{"compound": "clean Si(001)-2×1", "system": "reaction C2H2(g) → C2H2* (addition to dangling bonds; one C atom bonds to each site) at the two atoms of one dimer (bare Ge and bare Ge), 2.36 nm² cell", "method": "transition-state theory on r²SCAN+rVV10", "remark": "this method missed its lab check on barriers", "log₁₀ of the first-order rate constant for reaction from the adsorbed state, in s⁻¹, at 1000 °C": 11.2}